Computed values

crystal, symmetry, functional, remark, net magnetization [μB/atom]
Ca2FePdO6, P2_1/c, r²SCAN, -, 0.0
Hf3Si2, P4/mbm, revTPSS, -, 0.0
GaHf6N3, P2_1/m, r²SCAN, -, 0.0
high-temperature clinoenstatite (MgSiO3), C2/c, r²SCAN, -, 0.0
Ti3Si, P6_3/mmc, r²SCAN, -, 0.0
ordered In0.125Ga0.875As, F-43m, r²SCAN, -, 0.0
LaRhGe2, Cmcm, r²SCAN+rVV10, -, 0.0
Ag2AsSe3, P-1, r²SCAN, -, 0.0
GaSiO3, P-31m, r²SCAN, -, 0.0
Dy4NiIn, F-43m, r²SCAN, 4f moments left out, 0.0
Pd15Cu4Cd, P4/mmm, r²SCAN, -, 0.0
MnBe2, P6_3/mmc, r²SCAN, -, 0.0